Relaxed structures from a DFT study of these cases:
- HfCl4 adsorbed on a full inhibitor layer of butyltrihydroxysilane (bound by Si(nBu)(OH)3 → SiC4H11O3* + ½ H2; 5.1 per nm²) on bare Ru(0001)
- the reaction HfCl4 → HfCl3* + Cl* at a full inhibitor layer of butyltrihydroxysilane (bound by Si(nBu)(OH)3 → SiC4H11O3* + ½ H2; 5.1 per nm²) on bare Ru(0001)
- the reaction [C4H11O3Si]H* + HfCl4 → [C4H11O3Si]HfCl3* + HCl at a full inhibitor layer of butyltrihydroxysilane (bound by Si(nBu)(OH)3 → SiC4H11O3* + ½ H2; 5.1 per nm²) on bare Ru(0001)
- HfCl4 adsorbed on a full inhibitor layer of butyltrihydroxysilane (bound by Si(nBu)(OH)3 → SiC4H11O3* + ½ H2; 5.1 per nm²), less one molecule per cell, on bare Ru(0001)
- the reaction HfCl4 → HfCl3* + Cl* at a full inhibitor layer of butyltrihydroxysilane (bound by Si(nBu)(OH)3 → SiC4H11O3* + ½ H2; 5.1 per nm²), less one molecule per cell, on bare Ru(0001)
- the reaction HfCl4 → HfCl4* (between the inhibitors) at a full inhibitor layer of butyltrihydroxysilane (bound by Si(nBu)(OH)3 → SiC4H11O3* + ½ H2; 5.1 per nm²), less one molecule per cell, on bare Ru(0001)
- the reaction [C4H11O3Si]* + HfCl4 → Cl* + [C4H11O3Si]HfCl3* at a full inhibitor layer of butyltrihydroxysilane (bound by Si(nBu)(OH)3 → SiC4H11O3* + ½ H2; 5.1 per nm²), less one molecule per cell, on bare Ru(0001)

They can include metastable forms and reference structures, such as a clean host or a free molecule. Learned potentials proposed many of the starting structures, and made any amorphous part.

A slab (C28H77O21Ru100Si7), relaxed in r2SCAN+rVV10 with the first 50 atoms held:
233
Lattice="13.485 0 0 -6.7425 11.6784 0 0 0 30" pbc="T T F"
Ru 0 1.557 6
Ru 2.697 1.557 6
Ru 5.394 1.557 6
Ru 8.091 1.557 6
Ru 10.788 1.557 6
Ru -1.349 3.893 6
Ru 1.348 3.893 6
Ru 4.045 3.893 6
Ru 6.742 3.893 6
Ru 9.439 3.893 6
Ru -2.697 6.229 6
Ru 0 6.229 6
Ru 2.697 6.229 6
Ru 5.394 6.229 6
Ru 8.091 6.229 6
Ru -4.046 8.564 6
Ru -1.349 8.564 6
Ru 1.348 8.564 6
Ru 4.045 8.564 6
Ru 6.742 8.564 6
Ru -5.394 10.9 6
Ru -2.697 10.9 6
Ru 0 10.9 6
Ru 2.697 10.9 6
Ru 5.394 10.9 6
Ru 1.348 0.779 8.126
Ru 4.045 0.779 8.126
Ru 6.742 0.779 8.126
Ru 9.439 0.779 8.126
Ru 12.136 0.779 8.126
Ru 0 3.114 8.126
Ru 2.697 3.114 8.126
Ru 5.394 3.114 8.126
Ru 8.091 3.114 8.126
Ru 10.788 3.114 8.126
Ru -1.349 5.45 8.126
Ru 1.348 5.45 8.126
Ru 4.045 5.45 8.126
Ru 6.742 5.45 8.126
Ru 9.439 5.45 8.126
Ru -2.697 7.786 8.126
Ru 0 7.786 8.126
Ru 2.697 7.786 8.126
Ru 5.394 7.786 8.126
Ru 8.091 7.786 8.126
Ru -4.046 10.121 8.126
Ru -1.349 10.121 8.126
Ru 1.348 10.121 8.126
Ru 4.045 10.121 8.126
Ru 6.742 10.121 8.126
Ru 2.685 1.554 10.227
Ru 10.789 1.562 10.248
Ru 4.045 3.892 10.241
Ru 5.395 6.229 10.23
Ru 0.004 1.555 10.257
Ru 5.393 1.561 10.255
Ru 8.085 1.563 10.263
Ru -1.343 3.89 10.267
Ru 1.349 3.881 10.26
Ru 6.741 3.89 10.264
Ru 9.442 3.898 10.271
Ru -2.697 6.22 10.262
Ru -0.009 6.224 10.25
Ru 2.696 6.232 10.251
Ru 8.088 6.239 10.27
Ru -4.048 8.564 10.27
Ru -1.337 8.566 10.269
Ru 1.354 8.56 10.267
Ru 4.047 8.568 10.258
Ru 6.752 8.57 10.259
Ru -5.383 10.902 10.261
Ru -2.688 10.891 10.264
Ru 0.002 10.902 10.264
Ru 2.701 10.898 10.257
Ru 5.398 10.901 10.257
Ru 1.336 0.8 12.274
Ru 4.006 0.789 12.272
Ru 6.73 0.789 12.3
Ru 9.437 0.786 12.283
Ru 12.164 0.785 12.26
Ru 0.03 3.086 12.348
Ru 2.682 3.126 12.268
Ru 5.345 3.122 12.3
Ru 8.098 3.124 12.303
Ru 10.801 3.094 12.305
Ru -1.35 5.439 12.309
Ru 1.379 5.409 12.262
Ru 4.006 5.424 12.25
Ru 6.701 5.439 12.29
Ru 9.417 5.473 12.314
Ru 0.037 7.746 12.313
Ru -2.679 7.774 12.28
Ru 2.721 7.762 12.307
Ru 5.395 7.763 12.274
Ru 8.078 7.814 12.324
Ru -4.022 10.132 12.318
Ru -1.312 10.118 12.312
Ru 1.363 10.115 12.289
Ru 4.054 10.139 12.298
Ru 6.752 10.167 12.311
O 3.963 0.848 14.432
O -2.588 7.701 14.432
O 2.912 7.659 14.41
O 5.365 7.724 14.421
O -1.138 10.059 14.426
O 4.075 10.274 14.405
O 9.397 0.797 14.511
O 10.785 3.019 14.458
O 5.141 3.176 14.462
H 2.464 4.947 14.517
O 6.519 5.204 14.459
O -1.446 5.47 14.465
O 8.026 8.002 14.522
O 6.546 10.139 14.521
O 1.401 10.164 14.462
O 6.643 0.968 14.559
H 9.346 3.146 14.618
O -0.084 3.206 14.637
O 8.308 3.243 14.596
H 5.833 4.419 14.555
O 9.132 5.7 14.605
H -0.352 6.55 14.622
O 0.271 7.343 14.568
H 4.346 7.781 14.61
O -3.748 9.96 14.646
H 5.566 10.41 14.585
H 10.125 1.439 14.703
H 7.443 1.51 14.713
H 8.858 6.673 14.671
H -2.201 6.79 14.65
H -4.501 9.289 14.705
H 0.411 10.226 14.677
H 3.605 0.003 14.76
H 0.684 3.759 14.882
Si 5.23 1.701 15.075
Si -1.524 3.961 15.068
Si 6.614 8.566 15.069
Si -2.307 9.192 15.075
Si 2.756 10.893 15.055
Si 7.92 4.743 15.16
O 1.847 5.284 15.207
Si 1.748 6.952 15.245
H 2.867 1.446 16.749
C 5.023 1.557 16.912
C -1.66 4.011 16.919
H 5.846 5.935 16.94
C 6.488 8.593 16.928
C -2.161 9.055 16.921
C 2.771 10.887 16.909
H 5.59 4.222 16.968
C 7.686 4.799 17.006
C 1.742 7.455 17.034
H 3.459 3.045 17.107
H 1.364 8.482 17.087
H 0.62 10.667 17.089
H 5.195 0.506 17.178
H -1.042 1.962 17.24
H -2.498 4.666 17.195
H -2.733 6.986 17.166
H 5.441 8.413 17.2
H -1.104 8.88 17.163
H 3.089 9.89 17.236
H -5.513 10.157 17.192
C 3.614 1.985 17.344
H 10.707 2.198 17.305
H -0.761 4.499 17.309
H 7.049 7.742 17.336
H -4.074 8.103 17.291
H 6.319 10.714 17.291
H 3.555 11.572 17.254
H 7.929 0.617 17.358
C 6.214 5.012 17.399
H 8.299 5.611 17.416
H 2.785 7.497 17.377
H -2.409 10.031 17.359
H 5.786 2.124 17.458
H 8.075 3.878 17.461
C 11.664 2.649 17.597
H -0.112 6.52 17.632
C -3.02 7.966 17.568
C 6.982 9.89 17.584
C 1.429 11.243 17.559
H 1.309 5.53 17.905
C 0.933 6.558 17.969
H 1.173 1.601 18.582
C 3.32 1.744 18.82
H 3.852 4.652 18.807
H 4.248 6.366 18.841
C 5.981 5.071 18.902
H 3.472 0.682 19.048
H 1.741 3.22 18.978
C 11.739 2.743 19.118
C -2.892 7.945 19.086
C 7.049 9.807 19.108
C 1.402 10.988 19.062
C 1.9 2.157 19.182
C 4.531 5.39 19.243
H 1.728 9.958 19.246
H -0.718 10.561 19.226
H 6.638 5.832 19.34
H -1.831 7.864 19.348
H 4.043 2.294 19.434
H -0.819 3.257 19.391
H 6.277 4.118 19.357
H -3.333 5.841 19.359
C 0.958 7.014 19.424
H 7.803 9.063 19.392
H 4.919 10.109 19.41
H 6.439 0.566 19.541
H 12.515 0.756 19.471
H 10.922 3.38 19.478
H 8.746 6.892 19.515
H 0.492 8.004 19.496
H 5.423 8.423 19.528
H -3.228 8.91 19.486
H -6.079 10.765 19.501
H 10.761 0.86 19.558
H 2.141 11.629 19.553
C -3.671 6.811 19.735
H 1.999 7.146 19.741
C 0.031 11.214 19.684
C 11.686 1.386 19.801
C 5.718 9.449 19.759
H -0.775 5.856 20.033
H 1.672 1.979 20.235
H 4.358 5.41 20.321
H 0.766 5.072 20.365
C 0.254 6.037 20.356
H -3.554 6.807 20.82
H 5.771 9.536 20.846
H 0.037 11.011 20.756
H 11.745 1.472 20.888
H 0.221 6.407 21.383

A slab (C28Cl4H77HfO21Ru100Si7), relaxed in r2SCAN+rVV10 with the first 50 atoms held:
238
Lattice="13.485 0 0 -6.7425 11.6784 0 0 0 32.5" pbc="T T F"
Ru 0 1.557 6
Ru 2.697 1.557 6
Ru 5.394 1.557 6
Ru 8.091 1.557 6
Ru 10.788 1.557 6
Ru -1.349 3.893 6
Ru 1.348 3.893 6
Ru 4.045 3.893 6
Ru 6.742 3.893 6
Ru 9.439 3.893 6
Ru -2.697 6.229 6
Ru 0 6.229 6
Ru 2.697 6.229 6
Ru 5.394 6.229 6
Ru 8.091 6.229 6
Ru -4.046 8.564 6
Ru -1.349 8.564 6
Ru 1.348 8.564 6
Ru 4.045 8.564 6
Ru 6.742 8.564 6
Ru -5.394 10.9 6
Ru -2.697 10.9 6
Ru 0 10.9 6
Ru 2.697 10.9 6
Ru 5.394 10.9 6
Ru 1.348 0.779 8.126
Ru 4.045 0.779 8.126
Ru 6.742 0.779 8.126
Ru 9.439 0.779 8.126
Ru 12.136 0.779 8.126
Ru 0 3.114 8.126
Ru 2.697 3.114 8.126
Ru 5.394 3.114 8.126
Ru 8.091 3.114 8.126
Ru 10.788 3.114 8.126
Ru -1.349 5.45 8.126
Ru 1.348 5.45 8.126
Ru 4.045 5.45 8.126
Ru 6.742 5.45 8.126
Ru 9.439 5.45 8.126
Ru -2.697 7.786 8.126
Ru 0 7.786 8.126
Ru 2.697 7.786 8.126
Ru 5.394 7.786 8.126
Ru 8.091 7.786 8.126
Ru -4.046 10.121 8.126
Ru -1.349 10.121 8.126
Ru 1.348 10.121 8.126
Ru 4.045 10.121 8.126
Ru 6.742 10.121 8.126
Ru -0.014 1.559 10.248
Ru 2.699 1.552 10.221
Ru 10.789 1.561 10.246
Ru 2.698 6.232 10.245
Ru 5.4 6.223 10.245
Ru -5.387 10.896 10.243
Ru 5.396 10.902 10.245
Ru 5.393 1.549 10.264
Ru 8.083 1.564 10.266
Ru -1.347 3.902 10.271
Ru 1.344 3.884 10.251
Ru 4.049 3.892 10.255
Ru 6.742 3.889 10.273
Ru 9.442 3.896 10.27
Ru -2.689 6.233 10.272
Ru -0.003 6.227 10.275
Ru 8.083 6.23 10.271
Ru -4.043 8.564 10.263
Ru -1.337 8.563 10.285
Ru 1.35 8.562 10.268
Ru 4.05 8.572 10.252
Ru 6.754 8.564 10.254
Ru -2.687 10.889 10.264
Ru -0.001 10.897 10.273
Ru 2.697 10.897 10.256
Ru 4.045 5.44 12.25
Ru 1.336 0.774 12.271
Ru 4.008 0.767 12.284
Ru 6.727 0.781 12.302
Ru 9.452 0.787 12.278
Ru 12.152 0.782 12.253
Ru -0.007 3.103 12.318
Ru 2.7 3.091 12.257
Ru 5.374 3.093 12.319
Ru 8.099 3.13 12.316
Ru 10.803 3.094 12.304
Ru 1.387 5.412 12.276
Ru 6.701 5.431 12.312
Ru -1.354 5.456 12.327
Ru 9.429 5.48 12.294
Ru -2.695 7.821 12.318
Ru 0.037 7.763 12.33
Ru 2.728 7.771 12.288
Ru 5.41 7.771 12.267
Ru 8.092 7.813 12.313
Ru -4.043 10.12 12.271
Ru -1.346 10.121 12.335
Ru 1.364 10.113 12.294
Ru 4.061 10.14 12.294
Ru 6.765 10.145 12.287
Cl 2.522 1.512 14.237
O 10.783 3.025 14.435
O 1.748 5.24 14.436
O 6.518 5.263 14.402
O 2.938 7.604 14.383
O 5.371 7.737 14.407
O 6.582 10.163 14.443
O 4.129 10.284 14.416
O 9.448 0.8 14.541
O 6.879 0.908 14.478
O -1.42 5.494 14.495
O 9.255 5.667 14.497
O 1.497 10.144 14.474
H 5.656 10.549 14.529
H 7.836 1.124 14.578
H 9.306 3.224 14.649
O 8.292 3.345 14.617
H 4.339 7.722 14.584
O -2.649 7.814 14.566
O -1.206 10.069 14.641
H 10.131 1.51 14.708
O 5.297 3.014 14.679
H 5.689 3.944 14.736
H 9.254 6.623 14.682
H -0.365 6.652 14.691
H -2.216 6.922 14.735
O 0.294 7.415 14.663
O -0.079 3.295 14.756
H 1.187 4.509 14.779
H 0.581 10.161 14.818
O 7.962 8.066 14.852
H -1.391 11.01 14.908
H -4.862 8.772 15.044
Si -1.587 4.001 15.113
Si 7.904 4.895 15.096
Si 1.778 6.776 15.099
Si 2.833 10.892 15.102
H 0.119 2.431 15.159
Si 6.451 8.681 15.173
Si 5.895 1.741 15.54
Si -2.316 9.15 15.498
O -3.643 10.077 15.667
O 4.772 0.614 15.847
Hf 2.937 0.269 16.592
Cl 0.519 0.388 16.628
C -1.983 3.996 16.927
C 7.831 5.251 16.924
C 2.069 6.579 16.917
C 5.974 8.906 16.947
H 7.727 1.275 16.96
H 11.463 1.821 16.961
H 10.431 4.234 16.97
H 3.06 6.108 16.989
H -0.722 8.041 16.974
H 5.563 9.921 16.967
C 2.808 10.849 16.956
C 6.915 2.006 17.077
H 7.422 2.965 17.07
H 5.891 6.173 17.113
H 8.318 6.225 17.059
C -1.672 8.564 17.12
H 1.212 9.384 17.133
H 5.819 4.443 17.218
H 0.999 4.721 17.2
H -2.815 6.731 17.243
H 5.134 8.234 17.168
H 9.764 0.173 17.346
H 3.668 10.24 17.253
Cl 2.982 2.609 17.368
H 2.166 7.556 17.402
H 8.454 4.555 17.497
H -1.481 4.796 17.474
C 6.419 5.307 17.524
C 11.756 2.653 17.617
H 0.053 6.156 17.573
H 0.734 10.991 17.611
C 1.051 5.713 17.664
H -1.459 9.435 17.748
C 1.567 10.279 17.654
H -0.655 2.526 17.773
C -2.692 7.657 17.82
H -3.673 8.144 17.833
H 7.88 9.448 17.818
H 7.401 7.796 18.137
C 7.02 8.816 18.058
H 5.666 0.848 18.418
C 6.236 1.782 18.429
H 5.495 2.565 18.607
H 9.948 2.498 18.763
Cl -3.409 11.079 18.762
C 11.03 2.499 18.947
C 6.431 5.377 19.047
H 11.272 0.346 19.079
C 1.395 5.537 19.139
H 2.62 9.136 19.134
C 1.864 9.932 19.111
H 2.419 5.166 19.207
H 10.146 5.398 19.316
H 4.505 6.344 19.262
H -1.298 6.884 19.263
C -2.309 7.305 19.252
H 6.173 10.323 19.311
H 0.538 3.575 19.424
H 6.945 4.493 19.438
H 4.447 4.584 19.362
H 7.028 6.234 19.37
C 6.436 9.263 19.395
H 7.907 0.893 19.451
H 0.189 8.605 19.451
C 7.222 1.737 19.59
H 7.851 2.634 19.578
H 11.231 3.374 19.573
C 5.035 5.463 19.637
H 1.387 6.518 19.629
H 5.495 8.725 19.57
H 2.334 10.795 19.594
C 11.439 1.236 19.691
H -0.572 4.896 19.812
H -2.262 8.228 19.84
H 12.504 1.261 19.938
C 0.47 4.573 19.865
C -3.284 6.327 19.889
H 9.196 6.752 19.921
C 0.63 9.503 19.886
H -0.136 10.284 19.869
H -5.142 9.522 20.393
H 10.879 1.114 20.62
C 7.372 9.058 20.577
H 5.056 5.527 20.727
H 7.539 7.995 20.77
C 6.514 1.624 20.933
H 0.735 4.487 20.921
H -2.996 6.074 20.911
H 0.865 9.287 20.93
H 5.859 0.75 20.957
H 5.888 2.502 21.113
H 6.96 9.494 21.488
H 7.222 1.54 21.759

A slab (C28Cl4H77HfO21Ru100Si7), relaxed in r2SCAN+rVV10 with the first 50 atoms held:
238
Lattice="13.485 0 0 -6.7425 11.6784 0 0 0 32.5" pbc="T T F"
Ru 0 1.557 6
Ru 2.697 1.557 6
Ru 5.394 1.557 6
Ru 8.091 1.557 6
Ru 10.788 1.557 6
Ru -1.349 3.893 6
Ru 1.348 3.893 6
Ru 4.045 3.893 6
Ru 6.742 3.893 6
Ru 9.439 3.893 6
Ru -2.697 6.229 6
Ru 0 6.229 6
Ru 2.697 6.229 6
Ru 5.394 6.229 6
Ru 8.091 6.229 6
Ru -4.046 8.564 6
Ru -1.349 8.564 6
Ru 1.348 8.564 6
Ru 4.045 8.564 6
Ru 6.742 8.564 6
Ru -5.394 10.9 6
Ru -2.697 10.9 6
Ru 0 10.9 6
Ru 2.697 10.9 6
Ru 5.394 10.9 6
Ru 1.348 0.779 8.126
Ru 4.045 0.779 8.126
Ru 6.742 0.779 8.126
Ru 9.439 0.779 8.126
Ru 12.136 0.779 8.126
Ru 0 3.114 8.126
Ru 2.697 3.114 8.126
Ru 5.394 3.114 8.126
Ru 8.091 3.114 8.126
Ru 10.788 3.114 8.126
Ru -1.349 5.45 8.126
Ru 1.348 5.45 8.126
Ru 4.045 5.45 8.126
Ru 6.742 5.45 8.126
Ru 9.439 5.45 8.126
Ru -2.697 7.786 8.126
Ru 0 7.786 8.126
Ru 2.697 7.786 8.126
Ru 5.394 7.786 8.126
Ru 8.091 7.786 8.126
Ru -4.046 10.121 8.126
Ru -1.349 10.121 8.126
Ru 1.348 10.121 8.126
Ru 4.045 10.121 8.126
Ru 6.742 10.121 8.126
Ru 2.7 1.552 10.238
Ru 2.698 6.231 10.24
Ru 5.397 6.224 10.242
Ru 4.054 8.574 10.25
Ru 6.753 8.565 10.25
Ru -5.389 10.9 10.241
Ru -0.008 1.564 10.266
Ru 5.392 1.556 10.263
Ru 8.086 1.561 10.273
Ru 10.79 1.558 10.268
Ru -1.351 3.898 10.266
Ru 1.345 3.883 10.253
Ru 4.05 3.888 10.26
Ru 6.738 3.881 10.275
Ru 9.437 3.893 10.267
Ru -2.696 6.235 10.261
Ru 0 6.228 10.266
Ru 8.083 6.23 10.26
Ru -4.043 8.568 10.253
Ru -1.338 8.561 10.277
Ru 1.351 8.562 10.26
Ru -2.69 10.891 10.258
Ru -0.001 10.899 10.267
Ru 2.705 10.898 10.261
Ru 5.399 10.907 10.265
Ru 4.043 5.443 12.245
Ru 1.381 0.78 12.274
Ru 4.023 0.753 12.275
Ru 6.717 0.776 12.307
Ru 9.434 0.776 12.295
Ru 12.151 0.795 12.326
Ru -0.005 3.139 12.308
Ru 2.711 3.086 12.269
Ru 5.365 3.09 12.344
Ru 8.091 3.123 12.321
Ru 10.78 3.125 12.298
Ru 1.389 5.417 12.271
Ru 6.702 5.438 12.297
Ru -1.359 5.477 12.303
Ru 9.418 5.48 12.282
Ru -2.706 7.825 12.309
Ru 0.04 7.764 12.316
Ru 2.731 7.766 12.276
Ru 5.418 7.771 12.266
Ru 8.094 7.804 12.294
Ru -4.036 10.132 12.265
Ru -1.351 10.115 12.321
Ru 1.354 10.105 12.282
Ru 4.064 10.119 12.308
Ru 6.785 10.13 12.281
O 10.692 3.219 14.393
O 1.748 5.226 14.435
O 2.968 7.566 14.358
O 5.39 7.74 14.417
O 1.441 10.046 14.439
O 4.074 10.078 14.372
O 6.757 0.841 14.508
Cl 2.216 1.557 14.468
O 6.497 5.225 14.47
O -1.468 5.633 14.486
O 9.213 5.661 14.485
O -2.658 7.767 14.539
O 6.868 10.126 14.453
O 9.347 0.658 14.564
H 7.731 0.95 14.645
O 5.312 3.099 14.595
H 9.335 3.224 14.63
O 8.277 3.314 14.645
H 5.877 4.34 14.583
H -2.201 6.817 14.648
H 4.352 7.743 14.569
O -0.143 3.493 14.742
H 1.099 4.536 14.732
H 9.182 6.617 14.671
H -0.352 6.692 14.705
O 0.331 7.432 14.694
O -1.179 9.999 14.685
H 6.327 10.933 14.705
Cl 12.286 0.863 14.798
H 10.087 1.259 14.796
H 0.544 9.957 14.815
H -1.224 10.954 14.881
H -0.061 2.553 15.015
O 7.918 7.942 14.965
Si -1.669 4.138 15.1
Si 7.93 4.846 15.142
Si 1.808 6.76 15.088
H -4.874 8.62 15.097
Si 2.811 10.719 15.07
Si 6.448 8.705 15.175
Si 5.844 1.865 15.478
Si -2.29 9.044 15.49
O -3.645 9.961 15.657
O 4.638 0.848 15.956
Hf 2.949 0.082 16.452
H 5.491 10.065 16.845
H 7.667 1.338 16.928
C -2.039 4.177 16.918
H 3.182 6.099 16.892
C 2.175 6.543 16.894
H -0.811 7.802 16.95
C 5.949 9.071 16.915
C 2.792 10.645 16.924
C 6.872 2.092 17.027
H 7.41 3.032 17.039
H 10.544 4.793 17.019
C 7.884 5.276 16.957
H 8.4 6.24 17.037
H 10.417 2.276 17.06
H 0.993 4.73 17.064
H 5.971 6.259 17.109
C -1.676 8.452 17.121
H 5.14 8.388 17.203
H 1.095 9.321 17.173
H 3.567 9.925 17.195
H -3.069 6.822 17.345
H 3.149 11.604 17.321
H 5.873 4.543 17.384
H 2.276 7.505 17.408
Cl 0.975 1.029 17.455
H 12.108 2.202 17.495
H 8.491 4.579 17.545
H -1.26 4.721 17.459
C 11.21 2.82 17.589
C 6.493 5.423 17.588
C 1.511 10.218 17.646
H 0.729 10.984 17.569
C 1.222 5.623 17.66
H -1.314 9.305 17.7
H 0.268 6.14 17.816
H 7.787 9.837 17.77
C -2.76 7.709 17.908
H -3.649 8.342 18.004
C 6.996 9.122 18.025
H 7.492 8.154 18.136
H 5.634 0.933 18.365
C 6.169 1.883 18.367
H 5.4 2.653 18.52
Cl -3.109 11.102 18.646
H 2.678 4.583 18.821
C 1.768 5.162 19.005
C 10.839 2.942 19.064
C 6.566 5.652 19.094
C 1.793 9.922 19.118
H 9.823 3.343 19.151
H 0.456 3.451 19.21
H -1.404 6.673 19.214
H 2.6 9.179 19.174
H 5.851 10.506 19.182
H 10.332 0.849 19.321
H 7.16 6.548 19.294
H 4.599 6.553 19.254
C -2.312 7.281 19.3
C 6.361 9.55 19.345
H 7.854 1.075 19.414
C 7.132 1.889 19.547
H 7.721 2.812 19.541
H -1.99 3.676 19.54
H 9.782 5.628 19.479
H 0.243 8.463 19.482
H 7.116 4.825 19.556
H 2.073 6.036 19.593
H 5.578 8.827 19.606
H 2.192 10.824 19.593
H 4.646 4.846 19.683
C 5.201 5.783 19.747
H 11.974 1.258 19.808
C 10.941 1.616 19.804
C 0.777 4.319 19.792
H -0.254 10.123 19.809
H -2.034 8.173 19.87
C 0.581 9.42 19.883
C -3.384 6.504 20.047
H -0.112 4.9 20.052
H 9.221 7.126 20.216
H -5.365 10.424 20.253
C 7.35 9.687 20.491
H 1.214 3.95 20.722
H 7.851 8.738 20.698
H 10.607 1.702 20.84
H 5.283 6.049 20.803
H 5.824 0.822 20.906
C 6.418 1.739 20.883
H 0.805 9.277 20.942
H -3.028 6.159 21.02
H 5.734 2.574 21.054
H 6.851 10.002 21.409
H 7.122 1.707 21.717
